compound & space group & method & result \\
\hline
NiPdTe & Pnma & r²SCAN+rVV10 & transport spin polarization (negative if minority spins dominate) 0.00 %; root mean square Fermi velocity 3.98 10⁵ m/s; ħω_p (minimum over directions) 3.12 eV; ρλ 17.2 10⁻¹⁶ Ω m²; ρλ figure of merit along the optimum axis 12.5 10⁻¹⁶ Ω m²; resistivity scaling figure of merit ρ_0 × λ (worst axis) 23.6 10⁻¹⁶ Ω m² \\
Y2GeS & R-3m & r2SCAN & transport spin polarization (negative if minority spins dominate) 0.00 %; ħω_p (minimum over directions) 2.11 eV; highest Drude plasma frequency along any direction 2.54 eV; ρλ 49.5 10⁻¹⁶ Ω m²; ρλ figure of merit along the optimum axis 44.5 10⁻¹⁶ Ω m²; resistivity scaling figure of merit ρ_0 × λ (worst axis) 63.6 10⁻¹⁶ Ω m² \\
Au4HgIn3 & Pmm2 & r²SCAN+rVV10 & transport spin polarization (negative if minority spins dominate) 0.00 %; root mean square Fermi velocity 10.63 10⁵ m/s; ħω_p (minimum over directions) 6.42 eV; ρλ 12.1 10⁻¹⁶ Ω m²; ρλ figure of merit along the optimum axis 10.4 10⁻¹⁶ Ω m²; resistivity scaling figure of merit ρ_0 × λ (worst axis) 13.6 10⁻¹⁶ Ω m² \\
Pu2C3-type Y2C3 & - & r2SCAN & transport spin polarization (negative if minority spins dominate) 0.00 %; ħω_p (minimum over directions) 1.35 eV; highest Drude plasma frequency along any direction 1.35 eV; ρλ 55.8 10⁻¹⁶ Ω m²; ρλ figure of merit along the optimum axis 55.8 10⁻¹⁶ Ω m²; resistivity scaling figure of merit ρ_0 × λ (worst axis) 55.8 10⁻¹⁶ Ω m² \\